{"formula": "Zn4BeO5", "sg": "P21", "xc": "TASK", "theoretical energy difference ΔEg between the smallest direct and fundamental band gaps in TASK [eV]": 0.00}
{"formula": "CuAu-ordered CuAlSe2", "xc": "TASK", "theoretical energy difference ΔEg between the smallest direct and fundamental band gaps in TASK [eV]": 0.00}